[SevenNet-l3i5 (machine-learned potential)] ZnAsS (Pmn21): average volume per atom = 19.2 Å³/atom
[PBEsol] PdPtFeTa (I-4m2, No. 119), -2% biaxial strain in the (001) plane: average volume per atom = 14.1 Å³/atom